interstitial oxygen in amorphous indium zinc oxide (In:Zn = 1:5) by HSE06 (relaxed in HSE06) (remark: a learned potential made the glass; not checked against measurements, and a related check on crystals missed) -> configurational standard deviation over sites of the effective U 0.31 eV